DFT results

Q: What does GGA-PBEsol give for the neutral carbon vacancy (site 3 of 3) in Hf2Zr2C3 (R3m, no. 160) (28-atom supercell)?
A: The mean outward displacement of first-shell atoms from the defect site is 0.068 Å and the largest atomic shift in the host crystal is 0.107 Å.

Task: estimate the r²SCAN+D3(BJ) result for a sodium-for-potassium substitution in monoclinic potassium hexachlorostannate (on 1 of 8 sublattice sites) (remark: doubtful: it includes the strain energy of another functional's geometry).
Answer: substitution energy E_sub 0.76 eV

Q: What does GGA-PBE give for the (100) surface of LiAg3Cl4 (C2/m) (12.8 Å film)?
A: The specific surface energy is 0.22 J m-2.

Q: What does GGA-PBEsol give for PtNiSi2 (100) (Pmn21, no. 31) (5.2 Å slab)?
A: The electronic DOS in a window of about ±0.2 eV centered on the Fermi energy is 0.437 states/eV per atom.

Task: estimate the DFT-LDA result for Hf4TiSnSi2O16 (P-4m2, no. 115).
Answer: relative permittivity εr (electronic contribution, averaged over directions) 4.409, direction-averaged n(0) 2.100 and linear birefringence (e-ray index minus o-ray index) 0.134

Task: estimate the GGA-PBEsol result for Sn2PbO4 (P42/mbc).
Answer: elastic modulus C44 18.86 GPa, max. Γ phonon freq. (computed cell) 527.5 cm⁻¹, ΔE_mix vs. P42/mbc Pb3O4 and P42/mbc Sn3O4 217.9 meV per atom and Poisson's ratio (Hill) 0.368

Task: estimate the HSE06 hybrid DFT result for a sheet of MoSTe (P-3m1) (1 layer) (remark: doubtful).
Answer: ionisation energy 4.84 eV

Q: What does MACE-MPA-0 (machine-learned potential) give for the neutral aluminum vacancy in ordered Al0.2Sc0.8N (R-3m, no. 166) (40-atom supercell, referenced to the pure elements)?
A: The energy of formation is 6.77 eV.

Task: estimate the GGA-PBEsol result for a gallium-for-aluminum substitution (site 1 of 3) in ordered In0.5Al0.5P0.5As0.5 (Pmm2, no. 25) (on 1 of 6 sublattice sites).
Answer: cell length a 4.073 Å, unit cell dimension b 4.084 Å, c-axis lattice parameter 17.32 Å, average distance from the dopant site to its 4 nearest neighbors 2.405 Å and ΔV_atom/V_atom -0.047 %

Q: What does r2SCAN meta-GGA give for a bismuth-for-tin substitution in ordered Sn0.25Si0.75 (P3m1, no. 156) (on 1 of 9 sublattice sites)?
A: The substitution energy E_sub is 1.12 eV.

Q: What does r2SCAN meta-GGA give for ordered Mg0.2Cd0.8Se0.4Te0.6 (100) (I-4m2, no. 119) (4.5 Å slab) (remark: doubtful: it includes the strain energy of another functional's geometry)?
A: The specific surface energy is 0.28 J m-2.

Task: estimate the GGA-PBEsol result for rock-salt zinc oxide (001) (Fm-3m, no. 225) (6.4 Å slab).
Answer: average nearest-neighbour interatomic distance 2.120 Å, slab thickness d between the centres of the outermost atoms 4.297 Å and shortest interatomic contact 2.102 Å

Task: estimate the DFT-LDA result for a 2D sheet of ordered TiS1.5Se0.5 (Cm, no. 8) (1L).
Answer: electron affinity (EA) 6.02 eV

Q: What does DFT-LDA give for a 2D sheet of ordered Sn0.5Ge0.5Se?
A: The ionisation energy is 4.60 eV.

Q: What does GGA-PBE give for Pb5S4Se (C2/m)?
A: The volume is 27.6 Å³/atom.

Q: What does GGA-PBEsol give for NbW2Mo2 (010) (Fmmm, no. 69) (9.0 Å slab)?
A: The DOS at the Fermi level is 0.779 states/eV per atom.